Simulation summary

transition-state theory on optB88-vdW//r²SCAN+rVV10 (no better than guessing on published processes) gives the initial uptake of (benzene)(1,3-cyclohexadiene)ruthenium with no inhibitor on Si(100)-(2×1) with H-Si-Si-H dimers versus OH-terminated amorphous SiO2 (4.1 groups/nm²) (precursor at 10 Pa) (remark: r2SCAN+rVV10 missed its lab check on sticking probabilities; first steps on ideal surfaces, not a film's selectivity; one patch of a glass that a learned potential made; the limits are for a further step that takes 1 s or no time; the slab has a lower form; this approach missed its lab check on selectivity; uptake on H-terminated Si may be too low; uptake on SiO2 may be too low) a lower limit of log₁₀[r_uptake(H-terminated Si)/r_uptake(SiO2)] at 150 °C of -12.9, a lower limit of log₁₀[r_uptake(H-terminated Si)/r_uptake(SiO2)] at 250 °C of -12.3, a lower limit of log₁₀[r_uptake(H-terminated Si)/r_uptake(SiO2)] at 350 °C of -10.2, an upper limit on the base-10 logarithm of the ratio of precursor uptake rates on hydrogen-passivated silicon versus SiO2 at 150 °C of -6.1, an upper limit on the base-10 logarithm of the ratio of precursor uptake rates on hydrogen-passivated silicon versus SiO2 at 250 °C of -2.2 and an upper limit on the base-10 logarithm of the ratio of precursor uptake rates on hydrogen-passivated silicon versus SiO2 at 350 °C of 0.5.